Calculated properties

According to RPBE on rescaled rev-vdW-DF2 geometries, a single F-for-Al substitution in the terminating Al plane of NiAl(100) (remark: the same calculation in rev-vdW-DF2 missed its lab check on pure metals; metastable, as the impurity lies over 1 eV lower away from the site) has a segregation energy (from the like site 5.7 Å deep, negative if this site is favored) of -1.87 eV.